Simulation summary

GGA-PBEsol predicts that Cd_Ga (site 1 of 4) in InGa4NAs4 (R3m, #160) (site fraction 1/16) (remark: doubtful) has a total magnetic moment per cell of 0.286 Bohr magnetons and a largest single-site spin moment (m_max) of 0.028 Bohr magnetons.

r²SCAN predicts that Ru_Pt in FePt2Ni (P4/mmm, #123) (site fraction 1/16) (remark: doubtful) has a total magnetic moment per cell of 41.62 Bohr magnetons.

rVV10 gives S substituting for Te (site 6 of 7) in Mo3VSeTe7 (P3m1) (1 in 21) (remark: doubtful: the moment doesn't fit the electron count, so bands are partly filled on this k-mesh) a total magnetic moment per cell of 2.775 Bohr magnetons and a largest single-site spin moment (m_max) of 0.892 Bohr magnetons.

v2-sregTM predicts that neutral Vac_W in WMoSSe3 (R3m, #160) (24-atom host supercell) (remark: doubtful: the moment doesn't fit the electron count, so bands are partly filled on this k-mesh) has a total magnetic moment per cell of 1.14 Bohr magnetons and a largest single-site spin moment (m_max) of 0.092 Bohr magnetons.

SCAN gives neutral Ca_i in CaThI6 (R-3, #148) (32-atom host supercell) a total magnetic moment per cell of 2 Bohr magnetons and a largest single-site spin moment (m_max) of 0.344 Bohr magnetons.

HSE predicts that Cd substituting for Sc in ScBi2InO6 (R3) (14.3% Cd) has a total magnetic moment per cell of 1 Bohr magnetons.

GGA-PBEsol predicts that neutral Vac_S (site 5 of 5) in Hf3ZrS5Se3 (P3m1, #156) (36-atom host supercell) has a total magnetic moment per cell of 0.000 Bohr magnetons and a largest single-site spin moment (m_max) of 0.000 Bohr magnetons.

HSE predicts that neutral Vac_Ba in Ba2ZrRuO6 (Fm-3m, #225) (30-atom host supercell) has a total magnetic moment per cell of 8 Bohr magnetons and a largest single-site spin moment (m_max) of 1.704 Bohr magnetons.

HSE gives a neutral N vacancy (next to 3 Hf and 2 Zr) in Hf2ZrN4 (Cmcm) (42-atom cell) (remark: doubtful) a total magnetic moment per cell of 0.000 Bohr magnetons and a largest single-site spin moment (m_max) of 0.000 Bohr magnetons.

HSE gives In_Cd in zinc-blende cadmium selenide (F-43m, #216) (site fraction 1/16) (remark: doubtful) a total magnetic moment per cell of 0.999 Bohr magnetons.

SCAN+rVV10 predicts that Y_Sr in BaSr2AlO4F (I4/mcm, #140) (site fraction 1/8) has a total magnetic moment per cell of 1 Bohr magnetons and a largest single-site spin moment (m_max) of 0.518 Bohr magnetons.

r²SCAN gives Ag_Ta in trirutile nickel tantalate (Ag doping level: 12.5%) a total magnetic moment per cell of 7.999 Bohr magnetons and a largest single-site spin moment (m_max) of 1.731 Bohr magnetons.

HSE06+D3(BJ) predicts that Cd_In (site 2 of 7) in In7GaSe6S2 (P3m1, #156) (site fraction 1/21) (remark: doubtful) has a total magnetic moment per cell of 0.987 Bohr magnetons.

r²SCAN gives Cu_Hg in HgSe (mercuric selenide) (P42/mnm, #136) (site fraction 1/16) (remark: doubtful) a total magnetic moment per cell of 0.500 Bohr magnetons and a largest single-site spin moment (m_max) of 0.142 Bohr magnetons.

vdW-DF-cx gives H substituting for O (site 3 of 4) in CaAl2O4 (P21/m) (12.5% H) a total magnetic moment per cell of 1 Bohr magnetons and a largest single-site spin moment (m_max) of 0.354 Bohr magnetons.

r²SCAN predicts that neutral Vac_K in K2NaIrCl6 (I4/m, #87) (30-atom host supercell) has a total magnetic moment per cell of 1 Bohr magnetons and a largest single-site spin moment (m_max) of 0.299 Bohr magnetons.

r²SCAN0 gives As_Zn in sphalerite zinc telluride (site fraction 1/27) (remark: doubtful) a total magnetic moment per cell of 1 Bohr magnetons.

GGA-PBEsol gives Sb_Be in BeCN2 (I-42d, #122) (site fraction 1/12) a total magnetic moment per cell of 1 Bohr magnetons and a largest single-site spin moment (m_max) of 0.275 Bohr magnetons.

DFT-LDA gives vanadium at the Se position (site 2 of 2) in beta-selenium(IV) oxide (site fraction 1/8) a total magnetic moment per cell of 0.999 Bohr magnetons and a largest single-site spin moment (m_max) of 0.949 Bohr magnetons.

AM05 predicts that Ru_Si in pyrite-type SiN2 (Ru doping level: 12.5%) (remark: doubtful: the moment doesn't fit the electron count, so bands are partly filled on this k-mesh) has a total magnetic moment per cell of 1.553 Bohr magnetons and a largest single-site spin moment (m_max) of 1.076 Bohr magnetons.

TASK gives neutral Vac_Ti in MgLu2TiO6 (P21/c, #14) (40-atom host supercell) a total magnetic moment per cell of 4 Bohr magnetons and a largest single-site spin moment (m_max) of 0.603 Bohr magnetons.

GGA-PBEsol gives Bi_Mg (4-fold site) in RbMg4Sb3 (R-3m, #166) (site fraction 1/16) (remark: doubtful: the moment doesn't fit the electron count, so bands are partly filled on this k-mesh) a total magnetic moment per cell of 0.525 Bohr magnetons and a largest single-site spin moment (m_max) of 0.100 Bohr magnetons.

AM05 gives Na_Ca in CaAgRhH6 (F-43m, #216) (site fraction 1/8) (remark: doubtful: the moment doesn't fit the electron count, so bands are partly filled on this k-mesh) a total magnetic moment per cell of 0.776 Bohr magnetons and a largest single-site spin moment (m_max) of 0.037 Bohr magnetons.

r²SCAN+rVV10 gives neutral Vac_La in LaBiO2Te (I4mm, #107) (25-atom host supercell) a total magnetic moment per cell of 1 Bohr magnetons.